Simulation summary

[PBE] intermetallic NiAg (R-3m, no. 166): V/N = 14.4 Å³/atom
[r2SCAN] WSe2, sheet: conduction band minimum below the vacuum level = 3.69 eV
[PBE] calcium titanium ruthenium oxide Ca2TiRuO6 (P4/mmm, no. 123), in the Sr2TiRuO6 lattice: mean distance to the closest neighbouring atom = 2.116 angstrom, average of the 12 shortest interatomic distances from the Ca site = 2.790 angstrom
[LDA] silver vanadium oxide Ag4VO4 (I-4, no. 82): calculated energy gap = 0.00 eV
[PBEsol] strontium manganese cobalt oxide Sr2MnCoO6 (P4/mmm, no. 123), -2% [110] uniaxial strain: total magnetic moment per atom = 0.53 μB/atom
[PBEsol] indium gallium phosphide InGaP2 (Cm, no. 8), +0.5% isotropic strain within the (001) plane: distance from In to its farthest first-shell neighbor = 2.568 angstrom, out-of-plane strain ε⊥ for the (001) orientation = -0.409 %
[r2SCAN+rVV10] As4S3Te3 (C2/m, no. 12): V/N = 24.9 Å³/atom
[HSE06@PBE] Ge2PtS3Se3, sheet, both in-plane lattice constants changed by +0.5%: calculated smallest valence-to-conduction band gap at the same k-point = 1.303 eV
[PBEsol] cubic zirconium dioxide: me* = 0.76 m_0
[PBE] zirconium titanium oxide ZrTi3O8 (Pm, no. 6): calculated smallest valence-to-conduction band gap at the same k-point = 3.066 eV
[PBE] SnSiC2 (P63mc): elastic stiffness c13 = 55.24 GPa, elastic stiffness c33 = 397.8 GPa, elastic stiffness c44 = 92.24 GPa
[r2SCAN] scandium indium nitride ScInN2 (C2/m, no. 12): me* = 0.48 m_0
[PBE] SiGe3O8 (C2, no. 5), -0.8% isotropic strain within the (010) plane: unit cell dimension a = 7.127 angstrom, length of lattice vector b = 7.203 angstrom, c = 7.132 angstrom, theoretical density = 3.392 g/cm³, mean distance to the closest neighbouring atom = 1.708 angstrom, shortest Si–neighbor distance in the first coordination shell = 1.633 angstrom
[vdW-DF2] intermetallic NiTi2 (Fm-3m, no. 225): average DOS within approximately ±0.2 eV of the Fermi level = 1.856 states/eV per atom, average Fermi velocity = 1.873 10⁵ m/s
[HSEsol] silver indium scandium oxide Ag2InScO4 (P-3m1, no. 164), +1% isotropic strain within the (0001) plane: calculated smallest valence-to-conduction band gap at the same k-point = 3.088 eV
[PET-OMat-S (machine-learned potential)] zirconium titanium silicide ZrTi3Si4 (Cmc2_1, no. 36): wavenumber of the lowest-lying optical phonon at the Brillouin zone centre (negative if imaginary) = 137.9 cm-1